Computed values

1. RhW₅ (space group P4/mmm), in the Cr₅Rh lattice: rMS-RPBEl average DOS within approximately ±0.2 eV of the Fermi level 0.676 states/eV per atom
2. GdSn3 (space group Pm-3m): HSE06 (remark: not the ground state) average DOS within approximately ±0.2 eV of the Fermi level 0.425 states/eV per atom, largest local spin magnetic moment μ_spin 7.110 μ_B
3. Co₂CuTi₃ (space group P4/mmm): BEEF-vdW average DOS within approximately ±0.2 eV of the Fermi level 1.268 states/eV per atom
4. Co₂Cu₂Ti₃ (space group I4/mmm), under 6 GPa pressure: PBEsol average DOS within approximately ±0.2 eV of the Fermi level 0.800 states/eV per atom, electron spin polarization in an energy window around E_F -24.31 %, largest local spin magnetic moment μ_spin 0.317 μ_B
5. CoFePdV (space group Pmmm): PBEsol (remark: doubtful) average DOS within approximately ±0.2 eV of the Fermi level 0.507 states/eV per atom, Fermi-surface average of v_F 3.256 10⁵ m/s, electron spin polarization in an energy window around E_F -79.47 %, polycrystalline shear modulus in the Voigt-Reuss-Hill approximation 127.7 GPa, aggregate Young's modulus Y (VRH) 319.9 GPa, largest local spin magnetic moment μ_spin 2.147 μ_B
6. FeMn₅ (space group Cm), +1.6% (100) biaxial strain: HSE06 (remark: doubtful: the cells may differ in a second way, such as a distortion that only some of them made, so their differences needn't come from the stated change) average DOS within approximately ±0.2 eV of the Fermi level 0.494 states/eV per atom, elastic strain energy 5.966 meV atom⁻¹, average in-plane stress (tensile positive) 4.343 GPa
7. Al₂Mg₆Sr (space group P4/mmm), -0.75% (001) biaxial strain: rSCAN (remark: doubtful) average DOS within approximately ±0.2 eV of the Fermi level 0.351 states/eV per atom
8. FeGaPt₂ (space group I4/mmm): PBEsol+SOC average DOS within approximately ±0.2 eV of the Fermi level 0.854 states/eV per atom, largest local spin magnetic moment μ_spin 2.876 μ_B, largest absolute orbital contribution to an atom's magnetic moment 0.039 μ_B